Calculated properties

Formula	Symmetry	Case	Functional	Remark	¹⁷⁷Hf isotropic hyperfine parameter a_iso [MHz]	Dipolar ¹⁷⁷Hf hyperfine coupling constant T (A∥ = a_iso + 2T) [MHz]
monoclinic hafnium dioxide	-	iridium in an interstitial position, charge 0, spin 1/2, about C1 symmetry, nucleus: Hf with 7 O at 2.11 to 2.25 Å and 1 Ir at 2.51 Å, 2.51 Å from the atom with the most spin	PBEsol on HSE06 geometries	hardly checked against measurements for such a metal; this charge is never the stable one; the isotropic part lacks core polarization	-7.80	-0.44
ordered Hf0.5Zr0.5O2	Pc, No. 7	tungsten incorporated on the hafnium sublattice next to magnesium incorporated on the hafnium sublattice, polar orthorhombic phase, Hf and Zr in alternate (001) planes, charge +1, spin 1/2, about C1 symmetry, nucleus: Hf with 7 O at 2.02 to 2.28 Å, 2.28 Å from the atom with the most spin	PBEsol on HSE06 geometries	the isotropic part lacks core polarization	-13.5	-0.63